At the r2SCAN+rVV10 level, orthorhombic Ag2I3Li (Imm2) shows a formation energy per atom of -0.62 eV/atom.
According to r²SCAN, orthorhombic AlRe2Y2 (Cmce) has a formation energy per atom of -0.15 eV/atom.
According to r²SCAN, orthorhombic O8PbSi2Zr (Pmma) has a formation energy per atom of -2.65 eV/atom.
According to r²SCAN, orthorhombic PtSiTa (Pnma) has a formation energy per atom of -0.76 eV/atom.
According to r²SCAN, Rh4Ga5 (C2/m) has a formation energy per atom of -0.67 eV/atom.
At the r2SCAN+rVV10 level, monoclinic CsF2Tl (P2_1/m) shows a formation energy per atom of -2.37 eV/atom.
According to r²SCAN, SrSi2O5 (Pmn21) has a formation energy per atom of -3.15 eV/atom.
At the r²SCAN level, Ca2CdF6 (Immm) shows a formation energy per atom of -3.66 eV/atom.
According to r²SCAN, V2MoO8 (Cm) has a formation energy per atom of -2.30 eV/atom.
According to PBE, tetragonal P2Pd2Tb (I4/mmm) has a formation energy per atom of -0.96 eV/atom.
At the r2SCAN+rVV10 level, wurtzite GaP (P63mc) shows a formation energy per atom of -0.51 eV/atom. Experiment gives GaP (cubic, F-43m) a formation enthalpy of -102 kJ/mol.
At the r²SCAN level, D022 Ga3Ta shows a formation energy per atom of -0.20 eV/atom.
According to PBE, cubic Ce4Rh3 (I-43d) has a formation energy per atom of -0.64 eV/atom.
According to r2SCAN+rVV10, monoclinic Br2ClFHg2 (Cm) has a formation energy per atom of -0.85 eV/atom.
At the r²SCAN level, tetragonal Cl3Na7O2 (I4/mmm) shows a formation energy per atom of -1.56 eV/atom.
According to r²SCAN, triclinic F22Pb8Zn3 (P-1) has a formation energy per atom of -2.57 eV/atom.
At the PBEsol level, Ti2Ag2N (P-3m1) shows a formation energy per atom of -0.83 eV/atom.
At the r²SCAN level, NaBa2VO5 (Cc) shows a formation energy per atom of -2.79 eV/atom.
At the r2SCAN+rVV10 level, tetragonal BCsN2Rb2 (P4_2/mnm) shows a formation energy per atom of -0.54 eV/atom.
According to r²SCAN, tetragonal Al2Ir2Sr (P4/nmm) has a formation energy per atom of -0.78 eV/atom.
According to r²SCAN, hexagonal CaCu4La (P6/mmm) has a formation energy per atom of -0.13 eV/atom.
According to r²SCAN, tetragonal CsRh2Sb2 (I4/mmm) has a formation energy per atom of -0.58 eV/atom.
At the r²SCAN level, full-Heusler LuPd2Sn shows a formation energy per atom of -0.89 eV/atom.
According to r2SCAN+rVV10, LiLu2Os (Fm-3m) (no spin) has a formation energy per atom of -0.28 eV/atom.
At the r2SCAN+rVV10 level, CuHgIO6 (C2/m) shows a formation energy per atom of -0.34 eV/atom.
At the BEEF-vdW level, hexagonal Ge3Hf5Si (P6_3/mcm) shows a formation energy per atom of -0.66 eV/atom.
According to PBE, tetragonal CrV (P4/nmm) has a formation energy per atom of -0.06 eV/atom.
At the r²SCAN level, orthorhombic IrOs3Zr2 (Cmcm) shows a formation energy per atom of -0.52 eV/atom.
At the PBEsol level, hexagonal Al5C5Y2 (P-6m2) shows a formation energy per atom of -0.24 eV/atom.
At the r²SCAN level, Ba(BrO3)Br (Cmc21) shows a formation energy per atom of -1.12 eV/atom.
According to r²SCAN, monoclinic F8GaSb (C2/m) has a formation energy per atom of -2.53 eV/atom.
According to r2SCAN+rVV10, hexagonal CsLuO2 (P6_3/mmc) has a formation energy per atom of -2.95 eV/atom.